Relaxed structures from a DFT study of K on Al's site in Ga3AlP4 (P-43m)

They can include metastable forms and reference structures, such as a clean host or a free molecule. Learned potentials proposed many of the starting structures, and made any amorphous part.

A periodic cell (Al5Ga18KP24, charge -2), relaxed in r2SCAN:
48
Lattice="-5.4595 -5.4595 5.4595 -5.4595 5.4595 5.4595 -5.4595 0 -10.9189" pbc="T T T"
P -6.826 1.297 -6.899
Ga -8.222 2.669 -5.569
Ga -8.144 -2.654 -5.48
Al -5.415 0.035 -5.534
K -10.556 -5.027 -5.068
P -6.749 -1.271 -4.141
P -9.584 1.353 -4.12
P -8.91 -3.448 -3.445
Ga -8.217 -0.01 -2.765
Ga -2.766 0.001 -2.784
Ga -5.478 2.721 -2.776
Ga -10.945 -2.656 -2.679
Ga -5.499 -2.711 -2.72
Ga -11.028 2.663 -2.749
P -4.097 -1.387 -1.386
P -6.846 1.366 -1.411
P -9.585 4.039 -1.41
P -9.601 -1.265 -1.294
P -12.333 1.298 -1.329
Al -5.464 -0.002 -0.07
Ga -8.188 -2.698 -0.035
Ga -8.216 2.709 -0.024
Al -10.96 0.036 0.078
P -9.562 -4.074 1.293
P -12.335 -1.41 1.331
P -6.824 -1.321 1.307
P -4.099 1.31 1.29
P -9.577 1.385 1.399
P -6.855 4.043 1.357
Ga -5.539 -2.754 2.688
Ga -2.765 -0.108 2.668
Ga -8.203 -0.018 2.722
Ga -5.443 2.658 2.682
Ga -13.602 -0.031 2.784
P -6.95 -4.053 3.942
P -4.093 3.962 3.997
P -9.612 -1.353 4.075
P -4.155 -1.391 4.083
P -6.849 1.344 4.076
P -12.232 1.336 4.168
Ga -8.215 -2.763 5.359
Al -5.484 -0.019 5.439
Al -10.923 -0.034 5.514
Ga -8.241 2.662 5.48
P -6.833 -1.398 6.763
P -6.932 3.948 6.843
P -9.583 1.296 6.859
Ga -8.218 -0.117 8.191

A periodic cell (Al5Ga18KP24), relaxed in r2SCAN with forces of up to 0.14 eV/Å left:
48
Lattice="-5.4595 -5.4595 5.4595 -5.4595 5.4595 5.4595 -5.4595 0 -10.9189" pbc="T T T"
P -6.825 1.292 -6.841
Ga -8.154 -2.597 -5.464
Al -5.412 0.025 -5.454
Ga -8.185 2.621 -5.468
P -6.797 -1.28 -4.077
P -9.617 1.369 -4.084
P -9.201 -3.618 -3.614
Ga -5.485 -2.704 -2.71
Ga -8.238 0.025 -2.723
Ga -2.739 0.046 -2.701
Ga -11.05 2.736 -2.741
Ga -5.516 2.738 -2.735
Ga -11.045 -2.636 -2.648
P -4.11 -1.367 -1.375
P -6.867 1.375 -1.367
P -9.607 4.071 -1.372
P -6.806 -4.069 -1.291
P -9.593 -1.301 -1.3
P -12.362 1.341 -1.328
Ga -8.219 -2.701 0.03
K -15.491 0.014 0.033
Al -10.971 0.042 0.048
Al -5.495 -0.025 -0.043
Ga -8.239 2.725 -0.007
P -12.361 -1.354 1.349
P -4.104 1.31 1.29
P -6.891 4.099 1.346
P -9.574 -4.061 1.376
P -6.861 -1.328 1.358
P -9.6 1.386 1.385
Ga -5.598 2.615 2.609
Ga -5.561 -2.739 2.738
Ga -2.749 -0.072 2.67
Ga -8.246 -0.004 2.732
Ga -13.619 -0.008 2.85
P -3.811 3.651 3.643
P -6.833 -4.109 4.09
P -9.609 -1.365 4.084
P -4.136 -1.364 4.078
P -6.889 1.349 4.094
Ga -8.206 -2.769 5.375
Al -5.462 0.019 5.415
Al -10.925 -0.026 5.495
Ga -8.225 2.739 5.495
P -6.822 -1.369 6.741
P -9.61 1.362 6.833
P -6.86 4.072 6.801
Ga -8.176 0 8.089

A periodic cell (Al5Ga18KP24, atomic moments summing to 1 μB), relaxed in r2SCAN with forces of up to 0.13 eV/Å left:
48
Lattice="-5.4595 -5.4595 5.4595 -5.4595 5.4595 5.4595 -5.4595 0 -10.9189" pbc="T T T"
P -6.813 1.284 -6.852
Ga -8.142 -2.6 -5.48
Al -5.417 0.021 -5.46
Ga -8.162 2.607 -5.453
P -6.791 -1.288 -4.072
P -9.614 1.363 -4.088
P -9.174 -3.621 -3.621
Ga -5.481 -2.71 -2.703
Ga -8.232 0.027 -2.723
Ga -2.756 0.047 -2.711
Ga -11.039 2.73 -2.739
Ga -5.511 2.737 -2.731
Ga -11.028 -2.626 -2.639
P -4.11 -1.365 -1.371
P -6.862 1.376 -1.367
P -9.6 4.068 -1.37
P -6.804 -4.068 -1.284
P -9.59 -1.295 -1.301
P -12.35 1.336 -1.329
Ga -8.216 -2.697 0.031
K -15.613 0.03 -0.006
Al -5.49 -0.017 -0.046
Ga -8.235 2.721 -0.003
Al -10.96 0.038 0.053
P -4.116 1.319 1.301
P -9.586 -4.06 1.364
P -12.348 -1.356 1.352
P -6.854 -1.32 1.353
P -9.598 1.387 1.391
P -6.896 4.102 1.354
Ga -5.603 2.614 2.613
Ga -5.567 -2.736 2.735
Ga -2.755 -0.072 2.67
Ga -8.243 -0.008 2.735
Ga -13.604 -0.02 2.852
P -3.767 3.623 3.629
P -6.877 -4.08 4.07
P -9.622 -1.351 4.091
P -4.135 -1.371 4.071
P -6.891 1.351 4.101
Ga -8.225 -2.754 5.384
Al -5.461 0.007 5.414
Al -10.932 -0.013 5.506
Ga -8.23 2.736 5.498
P -6.818 -1.374 6.741
P -9.609 1.365 6.848
P -6.87 4.055 6.814
Ga -8.156 0.01 8.082

A periodic cell (Al5Ga18KP24, charge +2, atomic moments summing to 2 μB), relaxed in r2SCAN:
48
Lattice="-5.4595 -5.4595 5.4595 -5.4595 5.4595 5.4595 -5.4595 0 -10.9189" pbc="T T T"
P -6.784 1.33 -6.838
Ga -8.117 -2.654 -5.491
Al -5.427 -0.009 -5.471
Ga -8.118 2.662 -5.409
P -6.786 -1.322 -4.078
P -9.549 1.353 -4.093
P -9.254 -3.788 -3.792
P -12.581 3.78 -3.795
Ga -13.587 0.043 -2.778
Ga -2.801 -0.037 -2.797
Ga -5.462 -2.731 -2.731
Ga -10.95 -2.649 -2.661
Ga -8.183 0.007 -2.727
Ga -10.865 2.664 -2.663
Ga -5.462 2.729 -2.727
P -4.107 -1.367 -1.372
P -6.832 1.381 -1.382
P -9.539 4.084 -1.356
P -6.807 -4.062 -1.33
P -9.544 -1.312 -1.328
P -12.28 1.331 -1.317
Al -5.481 0.003 -0.058
Ga -8.193 -2.709 -0.001
Ga -8.19 2.709 0.002
Al -10.901 0.007 0.056
P -9.578 -4.063 1.33
P -6.843 -1.313 1.329
P -4.105 1.327 1.314
P -12.274 -1.364 1.373
P -9.552 1.383 1.383
P -6.841 4.088 1.357
Ga -5.435 -2.65 2.662
Ga -8.201 0.008 2.728
Ga -5.518 2.662 2.66
Ga -13.582 -0.037 2.798
Ga -2.79 0.043 2.772
P -7.132 -3.788 3.793
P -3.775 3.755 3.772
P -4.121 -1.363 4.121
P -9.6 -1.319 4.08
P -6.833 1.355 4.093
Ga -8.26 2.666 5.413
Ga -8.269 -2.652 5.49
Al -10.955 -0.003 5.471
Al -5.459 0.024 5.456
P -6.798 -1.363 6.791
P -9.595 1.334 6.841
K -10.895 -0.017 10.891

A periodic cell (Al5Ga18KP24, charge +4), relaxed in r2SCAN with forces of up to 0.14 eV/Å left:
48
Lattice="-5.4595 -5.4595 5.4595 -5.4595 5.4595 5.4595 -5.4595 0 -10.9189" pbc="T T T"
Ga -8.299 -0.1 -7.889
P -6.792 1.365 -6.861
P -9.722 -1.408 -6.645
Ga -8.168 -2.732 -5.466
Al -5.43 -0.028 -5.524
Ga -8.061 2.858 -5.465
Al -10.99 0.033 -5.332
P -9.37 -4.5 -4.483
P -9.352 1.318 -4.198
P -6.729 -1.418 -4.145
P -12.36 -1.352 -4.011
P -12.559 3.323 -3.294
Ga -10.917 -2.901 -2.933
Ga -8.045 -0.044 -2.798
Ga -2.801 -0.042 -2.794
Ga -10.358 2.834 -2.85
Ga -13.746 0.028 -2.622
P -12.37 1.712 -1.717
P -9.507 -1.444 -1.584
P -6.787 -4.043 -1.436
P -6.75 1.367 -1.408
P -4.021 -1.378 -1.27
P -9.338 4.188 -1.347
P -14.933 -0.805 -0.768
Al -10.74 -0.005 -0.156
Ga -8.187 -2.719 -0.086
Al -5.433 0.035 -0.001
Ga -8.088 2.705 -0.023
K -1.284 -0.102 0.252
P -9.544 -4.084 1.278
P -12.079 -1.319 1.29
P -6.875 -1.319 1.307
P -9.496 1.388 1.286
P -6.809 4.104 1.388
P -4.057 1.329 1.476
Ga -13.46 -0.017 2.635
Ga -10.844 -2.738 2.671
Ga -5.433 -2.657 2.679
Ga -8.189 0.026 2.707
Ga -5.6 2.649 2.728
Ga -10.825 2.727 2.71
P -7.254 -3.636 3.695
P -9.6 -1.301 4.056
P -6.853 1.355 4.182
Al -11.023 -0.001 5.413
Ga -8.317 -2.591 5.539
Ga -8.288 2.53 5.597
P -9.71 1.244 6.868

A periodic cell (Al5Ga18KP24, charge -1, atomic moments summing to 0.5 μB), relaxed in r2SCAN with forces of up to 0.17 eV/Å left:
48
Lattice="-5.4595 -5.4595 5.4595 -5.4595 5.4595 5.4595 -5.4595 0 -10.9189" pbc="T T T"
P -6.814 1.292 -6.841
Ga -8.157 -2.61 -5.454
Al -5.409 0.023 -5.467
Ga -8.183 2.63 -5.481
P -6.786 -1.276 -4.088
P -9.612 1.37 -4.092
P -9.169 -3.6 -3.6
Ga -5.495 -2.712 -2.714
Ga -11.024 -2.637 -2.651
Ga -8.243 0.016 -2.73
Ga -2.748 0.041 -2.72
Ga -11.044 2.727 -2.739
Ga -5.517 2.737 -2.738
P -4.111 -1.378 -1.386
P -6.864 1.364 -1.372
P -9.594 4.066 -1.375
P -6.798 -4.082 -1.282
P -9.608 -1.286 -1.292
P -12.356 1.343 -1.324
Al -5.487 -0.034 -0.056
Ga -8.221 -2.696 0.013
K -15.592 0.052 0.037
Ga -8.232 2.72 -0.006
Al -10.97 0.046 0.057
P -4.123 1.295 1.28
P -9.576 -4.06 1.363
P -12.356 -1.357 1.355
P -6.859 -1.327 1.35
P -9.598 1.385 1.392
P -6.88 4.087 1.352
Ga -5.559 2.613 2.617
Ga -5.556 -2.736 2.734
Ga -2.751 -0.065 2.671
Ga -8.242 -0.007 2.736
Ga -13.619 0.005 2.838
P -3.805 3.66 3.666
P -6.877 -4.079 4.068
P -9.62 -1.359 4.089
P -4.128 -1.365 4.074
P -6.881 1.35 4.091
Ga -8.223 -2.753 5.396
Al -5.459 0.007 5.414
Al -10.922 -0.015 5.511
Ga -8.227 2.73 5.493
P -6.815 -1.361 6.743
P -9.595 1.357 6.848
P -6.874 4.055 6.811
Ga -8.171 -0.021 8.108

A periodic cell (Al5Ga18KP24, charge +1, atomic moments summing to 0.5 μB), relaxed in r2SCAN:
48
Lattice="-5.4595 -5.4595 5.4595 -5.4595 5.4595 5.4595 -5.4595 0 -10.9189" pbc="T T T"
Ga -8.255 -0.013 -8.114
P -9.597 -1.385 -6.766
P -6.796 1.338 -6.847
P -9.57 4.116 -6.781
Ga -8.089 -2.701 -5.506
Al -5.427 -0.006 -5.503
Ga -8.193 2.742 -5.527
Al -10.942 0.01 -5.427
P -6.758 -1.344 -4.107
P -9.509 1.343 -4.124
P -9.263 -3.876 -3.872
P -12.614 3.656 -3.693
Ga -2.744 -0.059 -2.825
Ga -8.15 -0.003 -2.758
Ga -10.916 -2.685 -2.697
Ga -13.669 -0.07 -2.683
Ga -10.819 2.612 -2.666
P -4.059 -1.368 -1.375
P -9.518 -1.334 -1.364
P -6.792 1.365 -1.398
P -9.52 4.069 -1.368
P -12.261 1.281 -1.328
Ga -8.159 -2.717 -0.032
Al -10.89 -0.029 0.046
Al -5.423 0.03 -0.048
Ga -8.152 2.701 -0.014
K -0.633 0.267 0.267
P -9.543 -4.082 1.306
P -12.263 -1.412 1.347
P -6.801 -1.313 1.296
P -4.056 1.352 1.339
P -6.788 4.054 1.349
P -9.523 1.367 1.356
Ga -5.381 -2.67 2.626
Ga -10.894 -2.735 2.705
Ga -8.153 0.014 2.71
Ga -10.88 2.726 2.712
Ga -13.564 -0.069 2.755
Ga -5.374 2.755 2.752
P -7.165 -3.704 3.661
P -9.588 -1.296 4.059
P -12.252 1.383 4.088
P -6.78 1.358 4.07
Ga -8.261 -2.63 5.444
Ga -8.203 2.644 5.408
Al -10.953 0.005 5.458
P -6.823 -1.373 6.819
P -9.546 1.306 6.82

A periodic cell (Al5Ga18KP24, charge +1, atomic moments summing to 0.5 μB), relaxed in r2SCAN with forces of up to 0.13 eV/Å left:
48
Lattice="-5.4595 -5.4595 5.4595 -5.4595 5.4595 5.4595 -5.4595 0 -10.9189" pbc="T T T"
P -6.809 1.341 -6.862
P -9.6 -1.39 -6.763
P -9.574 4.111 -6.777
Ga -8.081 -2.696 -5.506
Al -5.438 0.001 -5.513
Ga -8.19 2.743 -5.525
Al -10.942 0.005 -5.425
P -6.753 -1.342 -4.106
P -9.503 1.341 -4.126
P -9.239 -3.855 -3.849
P -12.619 3.64 -3.701
Ga -2.769 -0.063 -2.85
Ga -8.146 -0.004 -2.756
Ga -10.916 -2.677 -2.69
Ga -13.672 -0.071 -2.678
Ga -10.804 2.608 -2.662
P -4.056 -1.365 -1.369
P -9.515 -1.33 -1.362
P -6.791 1.371 -1.403
P -9.516 4.075 -1.366
P -12.256 1.291 -1.34
Al -5.43 0.031 -0.051
Ga -8.16 -2.717 -0.03
Al -10.89 -0.022 0.04
Ga -8.153 2.699 -0.014
K -0.575 0.301 0.318
P -9.559 -4.083 1.29
P -12.26 -1.405 1.34
P -6.799 -1.312 1.294
P -4.056 1.348 1.336
P -6.792 4.051 1.348
P -9.524 1.365 1.355
Ga -5.383 -2.662 2.619
Ga -10.896 -2.737 2.696
Ga -8.155 0.012 2.707
Ga -10.874 2.728 2.713
Ga -5.377 2.751 2.75
Ga -13.551 -0.068 2.763
Ga -2.809 -0.015 2.81
P -7.168 -3.719 3.659
P -9.591 -1.304 4.052
P -12.243 1.389 4.093
P -6.781 1.354 4.069
Ga -8.263 -2.628 5.448
Ga -8.228 2.615 5.404
Al -10.952 -0.005 5.456
P -6.828 -1.372 6.825
P -9.565 1.29 6.827

A periodic cell (Al5Ga18KP24, charge +1, atomic moments summing to 1.5 μB), relaxed in r2SCAN:
48
Lattice="-5.4595 -5.4595 5.4595 -5.4595 5.4595 5.4595 -5.4595 0 -10.9189" pbc="T T T"
P -6.808 1.339 -6.871
P -9.601 -1.398 -6.773
Ga -8.071 -2.681 -5.512
Al -5.433 0.009 -5.518
Ga -8.205 2.739 -5.534
P -6.748 -1.329 -4.111
P -9.513 1.337 -4.132
P -9.159 -3.788 -3.775
P -12.606 3.667 -3.764
Ga -2.782 -0.079 -2.852
Ga -8.152 -0.001 -2.761
Ga -10.907 -2.656 -2.664
Ga -13.683 -0.085 -2.681
Ga -10.828 2.608 -2.681
P -4.074 -1.373 -1.376
P -6.795 1.365 -1.406
P -9.528 4.073 -1.383
P -9.517 -1.308 -1.341
P -12.27 1.291 -1.349
Ga -8.161 -2.718 -0.03
Al -10.897 -0.003 0.045
Al -5.436 0.024 -0.05
Ga -8.163 2.698 -0.027
K -0.445 0.407 0.421
P -9.556 -4.082 1.287
P -12.263 -1.408 1.327
P -6.804 -1.321 1.297
P -4.07 1.346 1.338
P -6.802 4.045 1.34
P -9.524 1.369 1.358
Ga -5.401 -2.678 2.621
Ga -10.902 -2.745 2.69
Ga -8.165 -0.002 2.703
Ga -10.883 2.726 2.708
Ga -5.395 2.744 2.747
Ga -13.533 -0.082 2.773
Ga -2.812 -0.023 2.793
P -7.158 -3.773 3.684
P -9.594 -1.319 4.048
P -6.792 1.34 4.06
P -12.234 1.382 4.103
P -4.142 4.108 4.144
Ga -8.266 -2.648 5.445
Ga -8.234 2.612 5.383
Al -10.942 -0.013 5.464
Al -5.486 -0.004 5.485
P -6.826 -1.385 6.824
P -9.56 1.292 6.828

A periodic cell (Al5Ga18KP24, charge +3, atomic moments summing to 0.5 μB), relaxed in r2SCAN with forces of up to 0.13 eV/Å left:
48
Lattice="-5.4595 -5.4595 5.4595 -5.4595 5.4595 5.4595 -5.4595 0 -10.9189" pbc="T T T"
Ga -8.32 -0.1 -7.882
P -6.809 1.365 -6.866
Ga -8.179 -2.721 -5.464
Al -5.432 -0.001 -5.523
Ga -8.062 2.867 -5.46
Al -10.996 0.03 -5.334
P -9.368 -4.492 -4.471
P -6.727 -1.413 -4.152
P -9.358 1.318 -4.198
P -12.371 -1.348 -4.005
P -12.568 3.304 -3.274
Ga -10.925 -2.882 -2.918
Ga -8.042 -0.041 -2.797
Ga -2.783 -0.023 -2.788
Ga -10.364 2.832 -2.845
P -12.384 1.7 -1.706
P -9.501 -1.439 -1.575
P -6.791 -4.031 -1.433
P -6.75 1.393 -1.44
P -4.011 -1.379 -1.279
P -9.347 4.191 -1.346
P -14.946 -0.806 -0.75
Al -10.744 -0.001 -0.152
Ga -8.176 -2.713 -0.066
Al -5.442 0.051 -0.035
Ga -8.089 2.707 -0.026
K -1.28 -0.123 0.303
P -9.535 -4.104 1.279
P -12.075 -1.321 1.29
P -6.837 -1.292 1.274
P -9.492 1.381 1.287
P -6.808 4.105 1.379
P -4.049 1.325 1.45
Ga -5.472 -2.628 2.642
Ga -13.454 -0.016 2.641
Ga -10.811 -2.728 2.672
Ga -8.187 -0.004 2.699
Ga -5.621 2.605 2.675
Ga -10.819 2.732 2.711
P -7.181 -3.694 3.757
P -9.6 -1.299 4.081
P -6.86 1.347 4.172
P -4.279 -1.416 4.265
Al -11.013 0.006 5.404
Ga -8.3 -2.596 5.515
Ga -8.295 2.521 5.598
P -9.718 1.249 6.88
Ga -8.305 0.017 8.302

A periodic cell (Al5Ga18KP24, charge +1, atomic moments summing to 0.5 μB), relaxed in r2SCAN with forces of up to 0.15 eV/Å left:
48
Lattice="-5.4595 -5.4595 5.4595 -5.4595 5.4595 5.4595 -5.4595 0 -10.9189" pbc="T T T"
Ga -8.25 -0.019 -8.121
P -9.586 -1.392 -6.762
P -6.801 1.34 -6.842
P -9.582 4.111 -6.77
Ga -8.072 -2.687 -5.493
Al -5.423 0.004 -5.496
Ga -8.203 2.74 -5.518
Al -10.929 0.006 -5.422
P -12.268 -1.382 -4.093
P -6.747 -1.33 -4.092
P -9.511 1.343 -4.109
P -9.189 -3.811 -3.784
P -12.583 3.688 -3.746
Ga -2.761 -0.076 -2.825
Ga -10.909 -2.665 -2.655
Ga -13.667 -0.087 -2.67
Ga -8.152 0.001 -2.744
Ga -10.833 2.611 -2.657
P -4.063 -1.374 -1.362
P -6.795 1.369 -1.388
P -9.52 4.07 -1.36
P -9.518 -1.314 -1.33
P -12.267 1.284 -1.323
Ga -8.158 -2.712 -0.013
Al -5.426 0.028 -0.042
Ga -8.154 2.703 -0.003
Al -10.89 -0.007 0.065
K -0.481 0.384 0.348
P -9.546 -4.078 1.314
P -12.264 -1.407 1.347
P -6.798 -1.31 1.311
P -4.059 1.346 1.342
P -9.521 1.372 1.378
P -6.786 4.051 1.36
Ga -5.39 -2.672 2.638
Ga -10.902 -2.736 2.71
Ga -8.155 0.01 2.723
Ga -10.883 2.724 2.729
Ga -13.543 -0.079 2.782
Ga -5.374 2.745 2.76
P -7.173 -3.732 3.67
P -9.59 -1.305 4.067
P -12.242 1.382 4.118
P -6.778 1.351 4.078
Ga -8.214 2.628 5.413
Ga -8.262 -2.635 5.453
Al -10.937 0.001 5.478
P -9.546 1.299 6.849

A periodic cell (Al5Ga18KP24, charge +1, atomic moments summing to 0.5 μB), relaxed in r2SCAN with forces of up to 0.10 eV/Å left:
48
Lattice="-5.4595 -5.4595 5.4595 -5.4595 5.4595 5.4595 -5.4595 0 -10.9189" pbc="T T T"
Ga -8.259 -0.02 -8.115
P -6.806 1.345 -6.856
P -9.591 -1.398 -6.759
P -9.588 4.106 -6.765
Ga -8.069 -2.682 -5.49
Al -5.43 0.01 -5.504
Ga -8.201 2.736 -5.515
Al -10.933 -0.001 -5.417
P -12.278 -1.388 -4.086
P -6.741 -1.329 -4.093
P -9.507 1.337 -4.108
P -9.168 -3.8 -3.764
P -12.58 3.687 -3.756
Ga -2.774 -0.079 -2.838
Ga -10.904 -2.657 -2.65
Ga -13.669 -0.085 -2.667
Ga -8.147 -0.003 -2.743
Ga -10.826 2.606 -2.657
P -4.065 -1.371 -1.36
P -6.792 1.37 -1.392
P -9.522 4.073 -1.361
P -9.514 -1.308 -1.325
P -12.265 1.291 -1.326
Ga -8.159 -2.715 -0.014
Al -5.43 0.03 -0.041
Ga -8.153 2.702 -0.008
Al -10.889 -0.001 0.064
K -0.455 0.429 0.378
P -9.555 -4.082 1.303
P -12.26 -1.405 1.343
P -6.797 -1.315 1.306
P -4.061 1.347 1.348
P -9.517 1.374 1.374
P -6.789 4.049 1.359
Ga -5.39 -2.67 2.631
Ga -10.899 -2.74 2.705
Ga -8.157 0.003 2.717
Ga -10.878 2.725 2.727
Ga -13.533 -0.084 2.788
Ga -5.384 2.739 2.764
P -7.172 -3.745 3.673
P -9.593 -1.308 4.063
P -6.785 1.339 4.08
P -12.235 1.386 4.119
Ga -8.222 2.62 5.404
Ga -8.269 -2.638 5.456
Al -10.938 -0.002 5.477
P -9.55 1.297 6.845

A periodic cell (Al5Ga18KP24, charge -1, atomic moments summing to 0.5 μB), relaxed in r2SCAN:
48
Lattice="-5.4595 -5.4595 5.4595 -5.4595 5.4595 5.4595 -5.4595 0 -10.9189" pbc="T T T"
Ga -8.158 -0.086 -8.177
P -6.768 1.322 -6.887
P -9.536 -1.388 -6.791
P -9.489 4.024 -6.85
Al -10.897 -0.017 -5.469
Al -5.431 -0.033 -5.55
Ga -8.152 2.688 -5.537
Ga -8.136 -2.774 -5.425
P -9.469 -4.078 -4.084
P -12.23 -1.394 -4.13
P -6.747 -1.358 -4.127
P -9.505 1.333 -4.123
P -12.421 3.761 -3.833
Ga -2.773 -0.032 -2.888
Ga -10.813 -2.761 -2.766
Ga -8.15 -0.032 -2.776
Ga -13.617 -0.099 -2.707
Ga -10.854 2.6 -2.66
P -4.012 -1.392 -1.392
P -9.534 -1.336 -1.373
P -6.785 1.363 -1.431
P -9.489 4.063 -1.403
P -12.256 1.272 -1.318
K -0.659 0.188 -0.189
Ga -8.156 -2.707 -0.063
Al -5.4 0.02 -0.108
Al -10.899 -0.041 0.032
Ga -8.15 2.704 -0.036
P -9.575 -4.083 1.247
P -12.281 -1.399 1.342
P -6.775 -1.294 1.255
P -4.022 1.3 1.29
P -9.513 1.354 1.343
P -6.778 4.04 1.342
Ga -5.344 -2.639 2.603
Ga -10.904 -2.723 2.672
Ga -13.621 0.026 2.685
Ga -8.137 0.013 2.698
Ga -10.87 2.72 2.702
Ga -5.323 2.702 2.709
P -7.264 -3.569 3.513
P -9.6 -1.291 4.048
P -12.246 1.373 4.079
P -6.762 1.355 4.058
Ga -8.251 -2.62 5.434
Al -10.951 0.012 5.454
Ga -8.158 2.633 5.484
P -9.544 1.28 6.821

A periodic cell (Al5Ga18KP24, charge -2), relaxed in r2SCAN:
48
Lattice="-5.4595 -5.4595 5.4595 -5.4595 5.4595 5.4595 -5.4595 0 -10.9189" pbc="T T T"
K -5.899 -0.277 -10.444
P -6.795 1.353 -6.911
Ga -8.192 2.73 -5.584
Ga -8.162 -2.682 -5.493
Al -5.435 0.024 -5.548
P -6.77 -1.304 -4.158
P -9.411 -3.928 -4.051
P -9.55 1.38 -4.142
Ga -10.859 -2.683 -2.776
Ga -5.459 -2.703 -2.769
Ga -8.194 0.004 -2.79
Ga -2.73 0.077 -2.801
Ga -10.929 2.64 -2.694
P -9.555 -1.308 -1.36
P -4.08 -1.341 -1.431
P -6.834 1.382 -1.43
P -9.54 4.101 -1.431
P -12.277 1.283 -1.303
Ga -8.171 -2.698 -0.052
Al -5.459 0.017 -0.089
Ga -8.213 2.724 -0.048
Al -10.934 -0.037 0.051
P -9.567 -4.066 1.269
P -6.808 -1.31 1.285
P -9.563 1.369 1.347
P -4.093 1.352 1.265
P -6.865 4.061 1.336
P -12.322 -1.394 1.351
Ga -10.92 -2.725 2.673
Ga -5.479 -2.705 2.673
Ga -8.18 0.005 2.695
Ga -13.633 0.082 2.683
Ga -5.4 2.73 2.674
Ga -2.841 0.001 2.761
P -6.894 -3.982 3.937
P -9.601 -1.329 4.048
P -6.826 1.384 4.048
P -4.073 4.043 4.013
P -4.191 -1.333 4.143
P -12.251 1.378 4.086
Ga -8.188 -2.705 5.355
Al -10.98 -0.04 5.448
Ga -8.278 2.654 5.411
Al -5.525 0.021 5.477
P -6.848 -1.359 6.799
P -9.638 1.283 6.794
P -7.492 3.432 7.432
Ga -8.22 -0.034 8.188

A periodic cell (Al5Ga18KP24, atomic moments summing to 1 μB), relaxed in r2SCAN with forces of up to 0.13 eV/Å left:
48
Lattice="-5.4595 -5.4595 5.4595 -5.4595 5.4595 5.4595 -5.4595 0 -10.9189" pbc="T T T"
P -6.838 1.3 -6.853
P -9.577 -1.418 -6.799
Ga -8.077 -2.684 -5.478
Al -5.44 -0.002 -5.512
Ga -8.219 2.68 -5.511
P -6.753 -1.327 -4.085
P -9.554 1.326 -4.096
P -4.121 1.358 -4.144
P -9.092 -3.734 -3.625
Ga -2.815 -0.132 -2.823
Ga -10.97 2.674 -2.751
Ga -5.474 2.712 -2.751
Ga -13.665 -0.12 -2.696
Ga -8.19 -0.013 -2.74
Ga -10.947 -2.685 -2.62
P -12.293 1.3 -1.353
P -6.826 1.356 -1.391
P -9.571 4.024 -1.364
P -4.089 -1.416 -1.337
P -9.555 -1.314 -1.305
Al -5.448 0.015 -0.055
Ga -8.189 -2.728 -0.003
Ga -8.188 2.69 -0.002
Al -10.933 0.014 0.054
P -12.291 -1.416 1.336
P -6.826 -1.315 1.303
P -4.085 1.301 1.35
P -9.552 1.357 1.387
P -6.809 4.025 1.363
Ga -5.432 -2.684 2.618
Ga -2.717 -0.122 2.694
Ga -8.189 -0.011 2.737
Ga -10.906 2.712 2.747
Ga -13.566 -0.134 2.82
Ga -5.409 2.676 2.75
P -7.29 -3.728 3.618
P -9.627 -1.326 4.081
P -6.823 1.325 4.095
P -12.258 1.359 4.141
P -4.094 4.021 4.089
K -5.471 -4.702 5.462
Ga -8.304 -2.68 5.474
Al -10.941 -0.003 5.509
Al -5.459 -0.024 5.46
Ga -8.163 2.676 5.508
P -6.802 -1.418 6.799
P -9.545 1.3 6.85
P -6.831 4.013 6.831

A periodic cell (Al5Ga18KP24), relaxed in r2SCAN with forces of up to 0.14 eV/Å left:
48
Lattice="-5.4595 -5.4595 5.4595 -5.4595 5.4595 5.4595 -5.4595 0 -10.9189" pbc="T T T"
P -9.573 -1.437 -6.795
P -6.843 1.31 -6.845
Ga -8.077 -2.707 -5.453
Al -5.44 0.004 -5.506
Ga -8.236 2.693 -5.517
K -10.922 -4.579 -5.449
P -6.752 -1.33 -4.081
P -9.559 1.322 -4.103
P -12.265 4.041 -4.105
P -9.112 -3.787 -3.637
Ga -2.808 -0.134 -2.829
Ga -8.191 -0.011 -2.75
Ga -10.97 2.677 -2.759
Ga -5.473 2.711 -2.756
Ga -13.669 -0.126 -2.701
Ga -10.93 -2.702 -2.628
P -12.291 1.303 -1.358
P -6.823 1.352 -1.392
P -9.571 4.023 -1.353
P -6.802 -4.083 -1.311
P -4.089 -1.413 -1.344
P -9.552 -1.31 -1.315
Al -5.444 0.013 -0.05
Ga -8.188 -2.709 -0.003
Ga -8.188 2.681 -0.002
Al -10.935 0.013 0.051
P -9.58 -4.082 1.3
P -12.293 -1.413 1.34
P -6.826 -1.316 1.316
P -4.088 1.304 1.361
P -9.553 1.354 1.388
P -6.81 4.025 1.352
Ga -5.446 -2.708 2.63
Ga -2.713 -0.132 2.699
Ga -8.188 -0.012 2.745
Ga -10.907 2.711 2.748
Ga -13.576 -0.14 2.822
Ga -5.412 2.682 2.758
P -7.262 -3.79 3.642
P -9.628 -1.329 4.076
P -6.822 1.321 4.1
P -4.12 4.051 4.105
Ga -8.303 -2.705 5.451
Al -10.942 0.001 5.501
Al -5.462 -0.04 5.459
Ga -8.148 2.69 5.51
P -6.807 -1.437 6.796
P -9.541 1.309 6.839
